First-principles data

| Formula | Method | Shortest distance across [Å] | Interface dipole [eV] |
|---|---|---|---|
| Fd-3m ZrW2(110) on C2/m Al2O3(100) | r2SCAN+rVV10 | 2.27 | 1.53 |
| hexagonal Hf(10$\bar{1}$0)/hexagonal LiO(10$\bar{1}$0) interface, coincidence cell 2 | r2SCAN+rVV10 | 1.92 | 2.63 |
| P42/mnm Bi2MgO6(100) on R-3c Al2O3(01-12) | r2SCAN+rVV10 | 1.80 | 1.35 |
| cubic Ag(111)/GaSe(0001) [P6$_3$/mmc] interface | r2SCAN+rVV10 | 2.94 | 0.563 |